Calculated properties

Within AM05, B1 Co6 Sc2 [Fm-3m] is found to have a N(E) within ~0.4 eV of E_F of 1.342 states/eV per atom.